{"formula": "cubic MgHfRhGa", "sg": "F-43m, No. 216", "xc": "PBEsol+DMFT", "theoretical electronic band gap [eV]": 0.00}